{"compound": "magnesium oxide (MgO)", "space_group": "Fm-3m", "system": "zinc interstitial (Zn_i), charge state +2", "method": "PBEsol", "on-site force constant of Zn (in any direction) [eV/Å²]": 22.2}
{"compound": "4H-SiC", "space_group": "P63mc", "system": "Zn on Si's site, 4H polytype, hexagonal (h) Si site, neutral, 2 unpaired electrons", "method": "HSE06", "remark": "rough, as its electronic state depends on the k-points", "on-site force constant of Zn (softest direction) [eV/Å²]": 7.5, "on-site force constant of Zn (intermediate direction) [eV/Å²]": 11.6, "on-site force constant of Zn (stiffest direction) [eV/Å²]": 13.9}
{"compound": "zinc blende AlAs", "system": "zinc replacing aluminum (Zn_Al), charge state -1", "method": "PBEsol", "on-site force constant of Zn (in any direction) [eV/Å²]": 6.7}
{"compound": "wurtzite GaN", "space_group": "P6_3mc", "system": "zinc replacing gallium (Zn_Ga), charge state -1", "method": "HSE06", "on-site force constant of Zn (softest direction) [eV/Å²]": 11.3, "on-site force constant of Zn (intermediate direction) [eV/Å²]": 11.6, "on-site force constant of Zn (stiffest direction) [eV/Å²]": 11.6}